{"formula": "K₂TlPO₄", "sg": "Imm2", "xc": "MACE-MPA-0 (machine-learned potential)", "compression modulus [GPa]": 32}
{"formula": "SrCa3Ir2Ag2N2", "sg": "Cmmm", "xc": "PET-MAD-S 1.6 (machine-learned potential)", "energy relative to the Fmmm ordering [meV atom⁻¹]": -6.533}
{"formula": "GdCuSTe", "sg": "R3̄m", "xc": "PET-OMat-S (machine-learned potential)", "remark": "without LO-TO splitting", "top zone-centre optical mode [cm⁻¹]": 272}
{"formula": "FeIr₂", "sg": "Fmmm", "xc": "DFT-PBEsol", "remark": "doubtful", "MAE per atom (> 0 for easy axis) [meV atom⁻¹]": -0.083, "magneto-crystalline anisotropy energy (MAE) per volume (positive values favour an easy axis) [MJ/m³]": -1.025}
{"formula": "MgHg2Be2Te5", "sg": "Imm2", "xc": "DFT-HSE06", "calculated bandgap [eV]": 1.37}
{"formula": "Cu₆AgAuZn₄", "sg": "I4/mmm", "xc": "DFT-PBEsol", "compression modulus [GPa]": 144}
{"formula": "Ti₃S₄Te₂", "sg": "P3̄m1", "case": "-2.25% equibiaxial strain in (0001)", "xc": "r²SCAN+D3(BJ)", "relative change in the (0001) interplanar spacing [%]": 1.167}
{"formula": "Mn₄Co₃Pd", "sg": "P4/mmm", "xc": "DFT-HSE06", "magnetization M [μ_B/atom]": 2.46}